{"compound": "wurtzite cadmium sulfide", "system": "Pb incorporated on the Cd sublattice (PbCd)", "method": "r2SCAN+rVV10 with HSE06 band edges", "remark": "spin-orbit coupling matters here, and is left out", "(2+/1+) level relative to the valence band maximum [eV]": 0.36, "(2+/1+) level's depth below the conduction band minimum [eV]": 1.86, "(1+/0) level relative to the valence band maximum [eV]": 0.85, "(1+/0) level's depth below the conduction band minimum [eV]": 1.38}
{"compound": "MgZnSe2", "space_group": "P-4m2, no. 115", "system": "H in an interstitial position (H_i), alloy with an ordered atomic arrangement", "method": "G0W0 from r2SCAN + r2SCAN+rVV10 relaxation energies", "remark": "a lower state may be missing; the host's gap may be too narrow; not converged with the cell's size; not checked against measurements", "(1+/1−) level relative to the valence band maximum [eV]": 2.06}
{"compound": "Ga3AlP4", "space_group": "P-43m, no. 215", "system": "Li incorporated on the Ga sublattice (LiGa), alloy with an ordered atomic arrangement", "method": "r2SCAN with HSE06 band edges", "(1−/2−) level relative to the valence band maximum [eV]": 0.75, "(1−/2−) level's depth below the conduction band minimum [eV]": 1.53}
{"compound": "alpha-germanium", "system": "pair made of a Ge vacancy and Li in an interstitial position (Va_Ge–Li_i), total spin moment of 1 μB in the -2 charge state and 0 μB in the -3 charge state", "method": "DD-r2SCAN", "(2−/3−) level relative to the valence band maximum [eV]": 0.47, "(2−/3−) level's depth below the conduction band minimum [eV]": 0.24}
{"compound": "alpha-quartz SiO2", "space_group": "P3221", "system": "Ga on Si's site next to Mg on Si's site, in its lowest form at each charge", "method": "r²SCAN", "remark": "not checked against measurements", "(0/1−) level relative to the valence band maximum [eV]": 1.72}
{"compound": "W-site Nb next to a Se-site P in an unsupported 2H-WSe2 monolayer", "method": "dielectric-dependent range-separated hybrid r2SCAN", "remark": "such values missed their lab check", "(1−/2−) level relative to the valence band maximum [eV]": 1.91, "(1−/2−) level's depth below the conduction band minimum [eV]": 0.67, "(-1/-2) charge transition level relative to the vacuum level [eV]": -3.86}
{"compound": "diamond (carbon)", "system": "substitutional Pt (PtC), total spin moment of 1 μB in the +1 charge state and 0 μB in the 0 charge state", "method": "DD-r2SCAN", "remark": "the spin is unsure", "(1+/0) level relative to the valence band maximum [eV]": 2.63, "(1+/0) level's depth below the conduction band minimum [eV]": 2.96}
{"compound": "HfZrO4", "space_group": "P21", "system": "Li on Hf's site, an ordered alloy", "method": "DD-RSH-CAM", "(1+/0) level relative to the valence band maximum [eV]": 1.58, "(1+/0) level's depth below the conduction band minimum [eV]": 5.14, "(0/1−) level relative to the valence band maximum [eV]": 1.93, "(0/1−) level's depth below the conduction band minimum [eV]": 4.79, "(1−/3−) level relative to the valence band maximum [eV]": 2.43, "(1−/3−) level's depth below the conduction band minimum [eV]": 4.29}
{"compound": "OH on Sb's site in free-standing monolayer antimonene (buckled honeycomb)", "method": "r2SCAN+rVV10 + SOC", "remark": "such values missed their lab check", "(1+/0) level relative to the valence band maximum [eV]": -0.49, "(1+/0) level's depth below the conduction band minimum [eV]": 1.72, "(+1/0) charge transition level relative to the vacuum level [eV]": -5.29, "(0/1−) level relative to the valence band maximum [eV]": 1.02, "(0/1−) level's depth below the conduction band minimum [eV]": 0.21, "(0/-1) charge transition level relative to the vacuum level [eV]": -3.78}
{"compound": "wurtzite gallium nitride", "space_group": "P6_3mc, no. 186", "system": "pair made of O incorporated on the N sublattice and S incorporated on the N sublattice (ON–SN), total spin moment of 1 μB in the +1 charge state and 0 μB in the 0 charge state", "method": "HSE", "remark": "one charge is never the lowest (negative U); the pair isn't bound at some charges", "(1+/0) level relative to the valence band maximum [eV]": 2.92, "(1+/0) level's depth below the conduction band minimum [eV]": 0.29}
{"compound": "amorphous La2Si2O7 with one added Ga atom", "system": "averaged over the lowest-energy site in each cell", "method": "DD-PBE0 on r2SCAN geometries", "remark": "not checked against measurements; a learned potential made the glass", "(3+/1+) level relative to the valence band maximum [eV]": 4.44, "(1+/0) level relative to the valence band maximum [eV]": 5.44}
{"compound": "stibnite (antimony trisulfide)", "system": "Bi incorporated on the Sb sublattice (BiSb), at the 4c position, 6 × S at ⟨d⟩ = 2.84 Å", "method": "r2SCAN+rVV10 with HSE06 band edges", "remark": "spin-orbit coupling matters here, and is left out; a charge may not be stable; a lower state may be missing", "(2+/0) level relative to the valence band maximum [eV]": 0.27, "(2+/0) level's depth below the conduction band minimum [eV]": 1.55}
{"compound": "Al8SbAs7", "space_group": "F-43m", "system": "interstitial Mg, an ordered alloy", "method": "r2SCAN with HSE06 band edges", "remark": "a lower state may be missing; the guest may have taken a host atom's site", "(2+/0) level relative to the valence band maximum [eV]": 1.42, "(2+/0) level's depth below the conduction band minimum [eV]": 0.23}
{"compound": "F replacing one S atom in an isolated Janus MoSSe monolayer of 2H type", "method": "r2SCAN+rVV10 + SOC", "remark": "such values missed their lab check", "(1+/0) level relative to the valence band maximum [eV]": 0.87, "(1+/0) level's depth below the conduction band minimum [eV]": 0.73, "(+1/0) charge transition level relative to the vacuum level [eV]": -4.95, "(0/1−) level relative to the valence band maximum [eV]": 1.82, "(0/1−) level's depth below the conduction band minimum [eV]": -0.22, "(0/-1) charge transition level relative to the vacuum level [eV]": -4.00}
{"compound": "substitutional F on the S site in a freestanding puckered SnS monolayer", "method": "HSE", "remark": "the defect holds the carrier little better than the perfect sheet does; such values missed their lab check", "(1−/2−) level relative to the valence band maximum [eV]": 2.57, "(1−/2−) level's depth below the conduction band minimum [eV]": -0.34, "(-1/-2) charge transition level relative to the vacuum level [eV]": -2.64}
{"compound": "zinc blende gallium antimonide", "system": "Sb on the Ga site (SbGa), total spin moment of 0 μB in the +2 charge state and 1 μB in the +1 charge state", "method": "r²SCAN", "remark": "this method missed its lab check", "(2+/1+) level relative to the valence band maximum [eV]": 0.14, "(2+/1+) level's depth below the conduction band minimum [eV]": 0.29}
{"compound": "zinc blende indium antimonide", "system": "C in an interstitial position (C_i)", "method": "r2SCAN+rVV10 with HSE06 band edges", "remark": "an unsure finite-size correction; a lower state may be missing; spin-orbit coupling matters here, and is left out; this method missed its lab check", "(1+/0) level relative to the valence band maximum [eV]": 0.30, "(1+/0) level's depth below the conduction band minimum [eV]": 0.07}
{"compound": "amorphous GeS2 with one added Co atom", "system": "averaged over the lowest-energy site in each cell", "method": "r2SCAN+rVV10 on r2SCAN geometries", "remark": "not checked against measurements; a learned potential made the glass; the guest binds to a flaw of the glass in some cells; charge or spin leaves the guest in some cells", "(1+/0) level relative to the valence band maximum [eV]": 0.07}
{"compound": "Y interstitial in a-SiBCN with 8% H", "system": "averaged over the lowest-energy site in each cell", "method": "r2SCAN+rVV10 on r2SCAN geometries", "remark": "not checked against measurements; the glass is a bond-switching model; the guest binds to a flaw of the glass in some cells; a charge between them is left out, as it didn't stay on the guest", "(3+/1+) level relative to the valence band maximum [eV]": 0.05}
{"compound": "ferroelectric lithium tantalate", "system": "Ga incorporated on the Ta sublattice (GaTa)", "method": "HSE", "remark": "the host's gap is unsure", "(3+/2+) level relative to the valence band maximum [eV]": 1.26, "(3+/2+) level's depth below the conduction band minimum [eV]": 4.16, "(2+/2−) level relative to the valence band maximum [eV]": 1.52, "(2+/2−) level's depth below the conduction band minimum [eV]": 3.91}
{"compound": "an extra Pt atom in hydrogenated amorphous silicon nitride (SiN:H) with 20% H", "system": "mean over cells' lowest sites", "method": "PBEsol on r2SCAN geometries", "remark": "not checked against measurements; the glass is a bond-switching model; charge or spin leaves the guest in some cells; an electronic state is unsure", "(2+/0) level relative to the valence band maximum [eV]": 0.39}
{"compound": "an adatom of N on free-standing monolayer MoSi2N4", "method": "dielectric-dependent range-separated hybrid r2SCAN", "remark": "such values missed their lab check", "(1+/0) level relative to the valence band maximum [eV]": 0.42, "(1+/0) level's depth below the conduction band minimum [eV]": 2.43, "(+1/0) charge transition level relative to the vacuum level [eV]": -5.61, "(0/1−) level relative to the valence band maximum [eV]": 1.33, "(0/1−) level's depth below the conduction band minimum [eV]": 1.52, "(0/-1) charge transition level relative to the vacuum level [eV]": -4.70}
{"compound": "zinc blende aluminum arsenide", "system": "Ni incorporated on the Al sublattice (NiAl), minimum-energy configuration at every charge state", "method": "HSE", "remark": "not checked against measurements", "(1−/2−) level relative to the valence band maximum [eV]": 1.94, "pressure dependence of the (-1/-2) level above EV, d(ET − EV)/dP [meV/GPa]": 2, "d(EC − ET)/dp, -1/-2 level [meV/GPa]": -24}
{"compound": "monoclinic HfO2", "space_group": "P21/c", "system": "La on Hf's site next to Zr on Hf's site, net spin 1 μB at charge 0 and 0 μB at charge -1", "method": "HISS", "remark": "this method missed its lab check", "(0/1−) level relative to the valence band maximum [eV]": 1.19, "(0/1−) level's depth below the conduction band minimum [eV]": 5.39}